Computed values

With r²SCAN, we obtain for TaTi₅ in P6/mmm, No. 191 a unit-cell parameter a of 4.612 angstrom, a lattice parameter c of 5.611 angstrom, a ρ of 6.752 g/cc and an average nearest-neighbor distance of 2.710 angstrom.
Calculations on Ti2Co4CuRh in P4/mmm with PBEsol yield a unit-cell parameter a of 3.640 angstrom, a lattice parameter c of 14.08 angstrom, a ρ of 8.866 g/cc, an average nearest-neighbor distance of 2.511 angstrom, a shortest Cu nearest-neighbour distance of 2.487 angstrom and a maximum first-shell Cu–neighbour separation r_max of 2.574 angstrom.
Calculations on Ga₃In₃P₂Sb₄ in Cm, No. 8 (+1.5% equibiaxial strain in (001)) with PBEsol yield a unit-cell parameter a of 7.528 angstrom, a b of 13.14 angstrom, a lattice parameter c of 7.445 angstrom, a ρ of 5.270 g/cc, an average nearest-neighbor distance of 2.554 angstrom and a shortest P nearest-neighbour distance of 2.466 angstrom.
With HSE06+D3, we obtain for Kr in Fm-3m (at 8 GPa) a unit-cell parameter a of 4.879 angstrom, a ρ of 4.792 g/cc, an average nearest-neighbor distance of 3.450 angstrom, a shortest Kr nearest-neighbour distance of 3.450 angstrom, a maximum first-shell Kr–neighbour separation r_max of 3.450 angstrom and a ΔV/V_0 of -46.76 %. When Kr (fcc, Fm-3m) at ambient pressure is measured, a = 5.721 Å and the density is 3.093 g/cm³ (0 K).
With r²SCAN, we obtain for In₃NP₂ in P3m1, No. 156 (+1.6% equibiaxial strain in (0001)) a unit-cell parameter a of 4.028 angstrom, a lattice parameter c of 9.686 angstrom, a ρ of 5.129 g/cc, an average nearest-neighbor distance of 2.376 angstrom, a shortest In nearest-neighbour distance of 2.172 angstrom and a maximum first-shell In–neighbour separation r_max of 2.550 angstrom.
Calculations on palladium diselenide in P2₁/c, No. 14 (-3% equibiaxial strain in (010)) with rVV10 yield a unit-cell parameter a of 4.127 angstrom, a b of 6.002 angstrom, a lattice parameter c of 5.861 angstrom, a ρ of 6.719 g/cc, an average nearest-neighbor distance of 2.463 angstrom and a shortest Pd nearest-neighbour distance of 2.486 angstrom. Experimentally, unstrained PdSe2 (distorted pyrite-type orthorhombic, Pbca) has a density of 6.77 g/cm³.
Calculations on Sr₄PBiS in I4mm, No. 107 (external pressure of 2 GPa) with HSE06 yield a unit-cell parameter a of 5.328 angstrom, a lattice parameter c of 16.53 angstrom, a ρ of 4.406 g/cc, an average nearest-neighbor distance of 2.889 angstrom, a shortest S nearest-neighbour distance of 2.675 angstrom and a maximum first-shell S–neighbour separation r_max of 3.012 angstrom.
With r2SCAN+rVV10, we obtain for TaCoSe5 in Cmcm (+0.75% uniaxial strain along [100]) a unit-cell parameter a of 3.410 angstrom, a b of 12.24 angstrom, a lattice parameter c of 13.99 angstrom, a ρ of 7.218 g/cc, an average nearest-neighbor distance of 2.420 angstrom and a shortest Se nearest-neighbour distance of 2.345 angstrom.
With r²SCAN, we obtain for In₂Al₂PAs₃ in P3m1, No. 156 a unit-cell parameter a of 4.114 angstrom, a lattice parameter c of 13.60 angstrom, a ρ of 4.495 g/cc and an average nearest-neighbor distance of 2.490 angstrom.
With r²SCAN, we obtain for SrAu₅Zn in I-4m2, No. 119 a unit-cell parameter a of 7.191 angstrom, a lattice parameter c of 5.329 angstrom, a ρ of 13.71 g/cc and an average nearest-neighbor distance of 2.812 angstrom.
Calculations on HfZr₂Mg₃ in I4/mmm, No. 139 (-2% equibiaxial strain in (110)) with r²SCAN yield a unit-cell parameter a of 4.980 angstrom, a lattice parameter c of 20.64 angstrom, a ρ of 5.636 g/cc, an average nearest-neighbor distance of 3.016 angstrom, a shortest Mg nearest-neighbour distance of 3.012 angstrom and a maximum first-shell Mg–neighbour separation r_max of 3.035 angstrom.
Calculations on Nb5B6 in Cmmm (+1% uniaxial strain along [010]) with r²SCAN yield a unit-cell parameter a of 3.149 angstrom, a b of 23.02 angstrom, a lattice parameter c of 3.295 angstrom, a ρ of 7.359 g/cc, an average nearest-neighbor distance of 2.102 angstrom and a shortest B nearest-neighbour distance of 1.824 angstrom.